Calculated properties

[HSE06] interstitial C near the interface of SiO2 on 4H-SiC(1-100), 1.1 Å into the amorphous SiO2 from interface 1, bonded to 1 C + 1 O at charge +2, bonded to 1 O at charge -2 (remark: one site in one model; its rebonding leaves an atom further out short of a bond; this method missed its lab check): isotropic part of the C-13 hyperfine tensor on the atom with the most spin, charge state -1 = 349.3 MHz